First-principles data

## CaNiN (P4/mmm), +1.6% uniaxial strain along [001], other dimensions held
DFT-PBEsol results
density of states within about 0.2 eV of the Fermi level: 0.528 states/eV per atom
mean Fermi velocity: 4.321 10⁵ m/s
energy relative to the unstrained cell: 5.737 meV/atom
uniaxial stress, positive in tension: 7.752 GPa

## Ru2B3 (P63/mmc), +3.38% shear strain between [11-20] and [0001]
DFT-r2SCAN results
density of states within about 0.2 eV of the Fermi level: 0.192 states/eV per atom
energy relative to the unstrained cell: 6.797 meV/atom
shear stress: 6.849 GPa

## LaY3Ag2 (P4/mmm)
BEEF-vdW results
density of states within about 0.2 eV of the Fermi level: 1.283 states/eV per atom

## VRuIrSi3 (Pmm2)
DFT-HSE06 results
density of states within about 0.2 eV of the Fermi level: 0.455 states/eV per atom

## Sn2VSe5S (Cm)
r2SCAN+D3(BJ) results
density of states within about 0.2 eV of the Fermi level: 0.223 states/eV per atom
spin polarisation near the Fermi level: 78.16 %
largest spin moment on one atom: 1.337 μB

## Pd6Si (P4/mmm), at 4 GPa
r2SCAN+SOC results
density of states within about 0.2 eV of the Fermi level: 0.482 states/eV per atom

## Y2AuMg (Fm-3m), +2% biaxial strain in the (111) plane
mBEEF results
density of states within about 0.2 eV of the Fermi level: 0.711 states/eV per atom
mean Fermi velocity: 4.088 10⁵ m/s
energy relative to the unstrained cell: 7.260 meV/atom
mean in-plane stress, positive in tension: 2.336 GPa

## Ca4Rh2Au2CN (I4/mmm)
DFT-PBEsol results
density of states within about 0.2 eV of the Fermi level: 0.270 states/eV per atom

## Mg2RhAl3 (R-3m), at 5 GPa
DFT-r2SCAN results
density of states within about 0.2 eV of the Fermi level: 0.295 states/eV per atom

## Sr3Ag4Si2 (C2/m)
optB88-vdW results
density of states within about 0.2 eV of the Fermi level: 0.486 states/eV per atom

## NbCuAl (Imma), on the lattice of ZrCuAl
DFT-PBEsol results
remark: doubtful: two programs disagree under PBEsol
density of states within about 0.2 eV of the Fermi level: 0.594 states/eV per atom

## Re3Se4Te2 (P3m1), at 3 GPa
r2SCAN+D3(BJ) results
density of states within about 0.2 eV of the Fermi level: 0.844 states/eV per atom